When Cd substituting for Al at the I1 intrinsic stacking fault on (0001) in AlN (P6_3mc, #186) (q = -1) is calculated with PBEsol on r2SCAN geometries (remark: not checked against measurements), the dopant segregation energy at the site closest to the fault plane, taken from the side of the polar fault with the lower dopant energy, negative values meaning segregation is favored is 0.100 eV and the dopant segregation energy at the most favorable site near the fault, taken from the side of the polar fault with the lower dopant energy, negative values meaning segregation is favored is -0.068 eV.
We ran PBEsol on HSE06 geometries on Zn on Ga's site next to Zn on Ga's site in InGaZnO4 (P2/m) (Ga and Zn ordered in rows, charge 0, spin 1, about C2h symmetry, nucleus: O with 3 Zn at 2.01 to 2.04 Å, with the most spin, mean of 2 alike) (remark: a mean over unlike nuclei or directions; not a gapped ground state in this method) and found that its ¹⁷O A_iso is -10.5 MHz, its ¹⁷O anisotropic hfi parameter (A∥ − a)/2 is -27.2 MHz, its quadrupolar coupling constant χ of oxygen-17 is -4.19 MHz and its net unpaired spin inside the atomic Voronoi polyhedron is 0.483 electrons.